Al(CH3)2ClI* + Cu* → Al(CH3)ClI* + Cu(CH3)* on Al-terminated θ-CuAl2(001); harmonic transition-state theory on rev-vdW-DF2 (remark: this method missed its lab check on barriers; the path may rise further; a lower minimum than the products' lies just after the saddle; only an estimate, as no saddle converged); log10 of the reverse rate coefficient in s⁻¹ per surface site at 300 °C, for unit coverages of the reacting species: 6.1
AlMe adsorbed on α-cristobalite SiO2(101) with 4.9 single silanols per nm², 0.61 intact molecules per nm²; rev-vdW-DF2//r²SCAN+rVV10 (remark: the same calculation in r2SCAN+rVV10 missed its lab check); ΔE_ads (negative means binding): -0.72 eV